crystal, symmetry, theory, largest principal plasma frequency [eV], maximum-to-median ratio of the three principal plasma frequencies
CuTa2Se5, Cmcm, r²SCAN+rVV10, 4.37, 3.1
BI5Sc4, C2/m, r²SCAN+rVV10, 2.76, 2.7
NPtTi3, I4/mcm, r²SCAN+rVV10, 3.44, 1.8
FeSn2Zr5, I4/mcm, r²SCAN+rVV10, 3.77, 2.3